Simulation summary

cubic PbF₂ was studied in rSCAN (remark: doubtful), where its lowest optical phonon at the zone centre (negative if imaginary) equals 108.9 cm⁻¹.
TaTiIr2 (P4/mmm) was studied in MACE-MPA-0 (machine-learned potential), where its lowest optical phonon at the zone centre (negative if imaginary) equals 66.16 cm⁻¹.
Within MACE-MPA-0+D3(BJ) (machine-learned potential), MgGeN2 (R3m) is found to have a lowest optical phonon at the zone centre (negative if imaginary) of 142.7 cm⁻¹.
Ga4As3Sb (Pmm2) was studied in DFT (PBEsol), where its lowest optical phonon at the zone centre (negative if imaginary) equals 55.92 cm⁻¹.
ordered Mg₀.₇₅Zn₀.₂₅O (Cmmm) (+1.2% equibiaxial strain in (001)) was studied in DFT (PBEsol), where its lowest optical phonon at the zone centre (negative if imaginary) equals 150.9 cm⁻¹ and its mean electronic relative permittivity equals 3.626.
Li2ZnGe (Cmcm) was studied in SevenNet-0 (machine-learned potential), where its lowest optical phonon at the zone centre (negative if imaginary) equals 60.35 cm⁻¹.
Within revPBE, beryllium zinc selenide (BeZnSe₂) (P3m1) (sheared by +4.5% between the [0001] and [112̄0] axes) (remark: doubtful: the cell isn't fully relaxed) is found to have a lowest optical phonon at the zone centre (negative if imaginary) of 69.03 cm⁻¹.
Within PET-MAD-S 1.6 (machine-learned potential), SrPd₂AsP (I4mm) is found to have a lowest optical phonon at the zone centre (negative if imaginary) of 56.51 cm⁻¹.